Task: estimate the PBEsol on HSE06 geometries result for F on O's site next to Sc on Hf's site in monoclinic HfO2 (P21/c) (charge -1, spin 1/2, on the O site with 3 Hf at a mean 2.08 Å, about C1 symmetry, nucleus: Sc with 6 O at 2.05 to 2.31 Å and 1 F at 2.19 Å, part of the defect, 4.21 Å from the atom with the most spin) (remark: transition-metal guests' couplings missed their lab check).
Answer: a_iso(⁴⁵Sc) -0.44 MHz and b(⁴⁵Sc) (where A∥ = a + 2b) -0.18 MHz